NiCo$_3$ (P4/nmm)
functional: MS2
remark: doubtful: it includes the strain energy of another functional's geometry
formation energy per atom: -0.09 eV/atom